Computed values

Crystal & System & Theory & Remark & Electric quadrupole coupling constant C_Q of the O-17 nucleus [MHz] \\
\hline
InGaZnO$_{4}$ (amorphous, low density, 5.53 g/cm³) & O atom (bonded to 2 In and 2 Zn at 2.02 to 2.32 Å), sample 7, generated by quenching, no defect introduced & HSE06 on r2SCAN geometries & such values missed their lab check; a learned potential made the glass & -2.96 \\